Calculated properties

With r2SCAN+rVV10, we obtain for the etch step *NH + HCl(g) → Cl (on 1 Si) + *NH-H (HCl splitting its H-Cl bond; once the site has reacted with 1 HCl) on bare (10-10) surface of β-Si₃N₄ (1.32 nm² cell) (remark: other bonds change too) a zero-point correction to the reaction energy (from the separated reactants to the product) of 0.15 eV.
With r²SCAN, we obtain for the silicon-hafnium pair (Si_La–Hf_La) in A-lanthana (charge +2, at a 4-fold site of O, C1 but nearly Cs symmetry, local vibrational mode: the 2nd highest of 4 found about its light atoms) a share of the mode's kinetic energy (on the defect's Si) of 0.47, a share of the mode's kinetic energy (on an O 1.66 Å from the defect's Si, the higher in share of 2 such) of 0.28, a share of the mode's kinetic energy (on an O 1.66 Å from the defect's Si, the lower in share of 2 such) of 0.23 and an angle of the motion from the c axis (for the defect's Si) of 87 degrees.
Calculations on the ligand transfer F* + TiCl4 → Cl* + TiFCl3, which hands Cl to a top Hf atom (originally bonded to 5 F and 3 O; already with 2 Cl in place of as many F; already 2.8 Å from its original site) on fluorinated (-111)-oriented slab of monoclinic HfO₂ with 18.3 × 10¹⁴ fluorine atoms per cm² (1.31 nm² cell) with ωB97M-V//r2SCAN+rVV10 (remark: r2SCAN+rVV10 missed its lab check on barriers; a higher saddle may lie on the way; a lower path may exist; the barrier may be largely the molecule's release from another site; the starting surface has a lower form; the surface is metastable, as it has a lower form) yield a transition-state energy (relative to the separated reactants) of 0.33 eV and a reverse barrier (from an intermediate) of 0.05 eV.
With r2SCAN molecular dynamics, we obtain for the recoil ejection of Al(NH2) from the surface of AlN (10-10) bearing one NH₂ on every topmost Al atom and one H on every topmost N atom (kick along the outward normal to the group Al(NH2) as a whole, which has 3 Al-N bonds to the surface and whose Al lies 2.49 Å below the highest atom, 0.93 nm² cell at 0 K, one trajectory after a recoil of 17.25 eV) a rise of the Al(NH2) (at 62.3 fs) of 3.52 Å, a rise of the Al(NH2) (at 78.66 fs) of 4.03 Å and a rise of the Al(NH2) (at 94.94 fs) of 4.53 Å.